* hydrogen-terminated Si(001)-2×1 surface with SB steps in the rebonded configuration, reaction Si3H8(g) + H* → Si2H5* + SiH4(g) (exchange with a surface group; the molecule's Si atom gives one of its own H atoms to the leaving group, and takes the surface's) at a surface Si atom that is rebonded to a step, 4.73 nm² cell: transition-state theory on ωB97M-V//r2SCAN+rVV10 (remark: not checked against measurements) log10 of the rate of crossing the barrier in s⁻¹ (from the gas at 1 Torr, per free site, 400 °C) -7.8, log10 of the rate of crossing the barrier in s⁻¹ (from the gas at 1 Torr, per free site, 600 °C) -5.7, log10 of the rate of crossing the barrier in s⁻¹ (from the gas at 1 Torr, per free site, 800 °C) -4.3, log10 of the rate of crossing the barrier in s⁻¹ (from the gas at 1 Torr, per free site, 1000 °C) -3.3, log10 of the rate constant of crossing the barrier in s⁻¹ (from the adsorbed state, 400 °C) -0.5, log10 of the rate constant of crossing the barrier in s⁻¹ (from the adsorbed state, 600 °C) 2.4
* gaseous Si(CH2SiMe3)Cl3, name: trichloro(trimethylsilylmethyl)silane: PBE0-D3(BJ)//ωB97X-D3(BJ) (remark: not checked against measurements) vertical ionization energy 10.10 eV, adiabatic ionization energy 9.31 eV, anion vertical detachment energy 2.61 eV
* amorphous InGaZnO4 of low density (4.75 g/cm³), O atom (neighbours Ga at 1.84 Å (which has 3 O), In at 2.12 Å (5 O), In at 2.13 Å (6 O); 2.94 Å from the defect) at an O vacancy (charge 0; the missing O was bonded to 2 Ga and 1 Zn; nearest metals Zn at 1.3 Å, Ga at 1.6 Å, Ga at 1.7 Å, Ga at 3.5 Å and In at 3.8 Å): LAK ΔSCF on r2SCAN geometries (remark: not checked against measurements; a learned potential made the glass) core-level O 1s binding-energy shift (relative to its element's mean in the defect-free film) -0.13 eV
* cuprite (Cu$_2$O), $\mathrm{H_{i}}$, charge +1, atom: O with 1 H at 0.99 Å and 3 Cu at 1.89 to 1.90 Å, 1.0 Å from the defect: DFT-r2SCAN Bader charge of O (ground state) -1.23 e, change in the Bader charge of O (from the perfect crystal) -0.13 e
* elementary step Ta(C$_2$H$_5$)F$_4$(ads) + H(ads) → TaF$_4$(ads) + C$_2$H$_6$(ads) on the Al-terminated (110) surface of Al$_3$Ta: harmonic transition-state theory on rev-vdW-DF2 (remark: this method missed its lab check on barriers) log10 of the backward rate constant in s⁻¹ (300 °C, per site at unit coverages) 1.8
* N diffusion into the Si-terminated (112) surface of tetragonal MoSi$_2$, 1.2 N atoms/nm², from its most stable site on the surface to that up to 2.15 Å deep: rev-vdW-DF2 (remark: not checked against measurements) overall barrier (without zero-point energy) 2.24 eV, zero-point correction to the barrier -0.04 eV, rate prefactor (300 °C) 9.6e+12 s⁻¹
* the reaction CF2O* → CF2* + O* on Co(0001): harmonic transition-state theory on optB88-vdW//rev-vdW-DF2 (remark: the same calculation in rev-vdW-DF2 missed its lab check on barriers) log10 of the forward rate constant in s⁻¹ (200 °C) 6.3, log10 of the forward rate constant in s⁻¹ (300 °C) 7.5, log10 of the forward rate constant in s⁻¹ (400 °C) 8.3, log10 of the backward rate constant in s⁻¹ (300 °C, per site at unit coverages) 4.3, log10 of the reaction probability per collision from the gas (300 °C) -4.7
* transition state of the gas-phase protolysis SiH3N(CH3)2 + CH3OH → SiH2(N(CH3)2)(OCH3) + H2, singlet path: ωB97X-D3(BJ) Si-H distance (breaking bond) 1.78 Å, Si-H Mayer bond order (breaking bond) 0.52, H-O distance (breaking bond) 1.12 Å, H-O Mayer bond order (breaking bond) 0.54, Si-O distance (forming bond) 1.86 Å, Si-O Mayer bond order (forming bond) 0.61